{"compound": "ordered PbSe0.5Te0.5 (1 1 0) surface", "space_group": "#10", "system": "11.5 Å thin film", "method": "DFT-HSE06", "surface energy [J/m^2]": 0.33}
{"compound": "TiNbMoCo", "space_group": "Imm2", "system": "(100) surface, 9.6 Å film", "method": "DFT-HSE06", "remark": "doubtful: it includes the strain energy of another functional's geometry", "surface energy [J/m^2]": 2.64}
{"compound": "ZrNiGe (0 0 1) surface", "space_group": "#62", "system": "10.9 Å thin film", "method": "HISS", "remark": "doubtful: it includes the strain energy of another functional's geometry", "surface energy [J/m^2]": 2.72}
{"compound": "Ba2NiP (11-20) surface", "space_group": "#160", "system": "6.1 Å thin film", "method": "DFT-HSE06", "remark": "doubtful: it includes the strain energy of another functional's geometry", "surface energy [J/m^2]": 0.43}